DFT results

Formula & Symmetry & System & Theory & ω at 50% κ$_{ph}$ accumulation (100 nm grains) [1/cm] & ω at 90% κ$_{ph}$ accumulation (100 nm grains) [1/cm] \\
\hline
Ca$_{4}$O$_{3}$F$_{2}$ & C2/m & at 300 K & r²SCAN & 119 & 242 \\
Mg$_{2}$InCr$_{3}$S$_{8}$ & R$\bar{3}$m & at 600 K & r²SCAN & 69 & 207 \\
BeIn$_{2}$S$_{4}$ & I$\bar{4}$2m & at 300 K & r²SCAN & 54 & 93 \\
Cr$_{2}$WF$_{8}$ & P$\bar{1}$ & at 300 K & r2SCAN+U & 60 & 251 \\
KNaS & Pnma & at 300 K & r²SCAN & 65 & 171 \\
BiSnBS$_{4}$ & P2$_{1}$ & at 300 K & r2SCAN+rVV10 & 30 & 235 \\
Ni$_{3}$Mo$_{2}$O$_{8}$(TeO$_{3}$) & C2/m & at 600 K & r2SCAN+U & 62 & 167 \\
InAlRuO$_{6}$ & P$\bar{3}$1c & at 600 K & r²SCAN & 88 & 243 \\
SrIn$_{2}$Se$_{4}$ & Cccm & at 600 K & r2SCAN+rVV10 & 37 & 100 \\
BaSrSn & Pnma & at 300 K & r²SCAN & 37 & 83 \\
SrGe2P2 & P42mc & at 600 K & r²SCAN & 41 & 138 \\
LaGaSe$_{2}$ & Pm & at 600 K & r2SCAN+rVV10 & 57 & 117 \\